DFT results

MACE-MPA-0+D3(BJ) (machine-learned potential) predicts that BaHfP2O8 (space group P-3m1, no. 164) has a formation energy from the elements of -3.09 eV/atom.

LDA gives C14H10Ga2Cl4O4 (space group P-1, no. 2) (remark: doubtful: it includes the strain energy of another functional's geometry) a formation energy from the elements of -0.52 eV/atom.

PBEsol gives HgScAlSe2Te2 (space group C2) a formation energy from the elements of -0.65 eV/atom.

LDA predicts that Au2SnBi (space group P-6m2, no. 187) (P-6m2-ordered, unlike-pair fraction 50%) (remark: doubtful: it includes the strain energy of another functional's geometry) has a formation energy from the elements of -0.13 eV/atom.

r2SCAN gives HgBe4S5 (space group I-4) a formation energy from the elements of -0.98 eV/atom.

HSE06 gives CsAuTe (space group Cmcm) a formation energy from the elements of -0.80 eV/atom.

rMS-RPBEl gives AgPd2Zn (space group Fm-3m, no. 225) a formation energy from the elements of -0.29 eV/atom.

r2SCAN predicts that PuAs (space group Fm-3m) has a formation energy from the elements of -1.47 eV/atom.

PBEsol gives Ta4Ru2NiPdSn4 (space group I-4) a formation energy from the elements of -0.26 eV/atom.

TM gives Pt2ZnPb2 (space group P-3m1, no. 164) a formation energy from the elements of -0.17 eV/atom.

PBEsol predicts that Rb2TcF6 (space group P-3m1) has a formation energy from the elements of -2.44 eV/atom.

SevenNet-l3i5 (machine-learned potential) predicts that Mg4MnPd5 (space group P4/mmm, no. 123) (remark: not the ground state) has a formation energy from the elements of -0.65 eV/atom.

SOGGA gives Ba4SrPbN2Bi2 (space group Cmmm) a formation energy from the elements of -0.66 eV/atom.

PET-OMat-S (machine-learned potential) gives Ti2Cr2N3 (space group I4/mmm) a formation energy from the elements of -1.08 eV/atom.

PBEsol gives CdPb3S3Se (space group R3m) a formation energy from the elements of -0.53 eV/atom.

GAM gives Mo4ZrSTe9 (space group Cm, no. 8) (remark: doubtful: it includes the strain energy of another functional's geometry) a formation energy from the elements of -0.04 eV/atom.